Simulation summary

When wurtzite CdSe (P6₃mc) containing 1.1×10²¹ cm⁻³ of Ga on the Cd site (6.25% substitution) (periodic array of neutral dopants, at the undoped r2SCAN+rVV10 lattice, no spin-orbit coupling) is calculated with DFT-r2SCAN (remark: not checked against measurements), the spectral weight of the band crossing E_F after unfolding is 55 %, the Ga band character at E_F is 24 % and the Fermi-surface band character from the original atom on the dopant site, before substitution is 2.9 %. When Ge (Fd-3m) with Zn on 3.12% of the Ge sites (1.4×10²¹ cm⁻³) (periodic array of neutral dopants, at the undoped r2SCAN lattice, no spin-orbit coupling, conduction band edge taken at L) is calculated with TASK on r²SCAN geometries (remark: not checked against measurements), the spectral weight of the band crossing E_F after unfolding is 63 %, the Zn band character at E_F is 4.9 % and the Fermi-surface band character from the original atom on the dopant site, before substitution is 3.1 %.